DFT results

Calculations on ZrMo2O8 (C2/c) with DFT-r2SCAN yield a rms displacement along one axis at 298 K (Zr) of 0.065 Å, a rms displacement along one axis at 298 K (Mo) of 0.079 Å and a rms displacement along one axis at 298 K (O) of 0.107 Å.
Calculations on Tl5Se2I (I4/mcm) with r2SCAN+rVV10 yield a rms displacement along one axis at 298 K (Tl) of 0.172 Å, a rms displacement along one axis at 298 K (Se) of 0.156 Å and a rms displacement along one axis at 298 K (I) of 0.161 Å.
With DFT-r2SCAN, we obtain for SrGa2(P2O7)2 (P-1) a rms displacement along one axis at 298 K (Sr) of 0.113 Å, a rms displacement along one axis at 298 K (Ga) of 0.068 Å, a rms displacement along one axis at 298 K (P) of 0.065 Å and a rms displacement along one axis at 298 K (O) of 0.089 Å.
With DFT-r2SCAN, we obtain for Zr3Cu4Si6 (I4/mmm) a rms displacement along one axis at 298 K (Zr) of 0.060 Å, a rms displacement along one axis at 298 K (Cu) of 0.075 Å and a rms displacement along one axis at 298 K (Si) of 0.071 Å.